{"formula": "In8N5P3", "sg": "P3m1", "xc": "PBE", "mass per unit volume [g/cm³]": 5.744, "mean distance to the closest neighbouring atom [Å]": 2.287, "unit cell dimension a [Å]": 3.803, "c-axis lattice parameter [Å]": 24.97, "mean first-shell distance ⟨R⟩ for the In site [Å]": 2.319}
{"formula": "AgNiTaZn", "sg": "P4mm", "case": "at 8 GPa", "xc": "WC", "calculated bandgap [eV]": 0.00}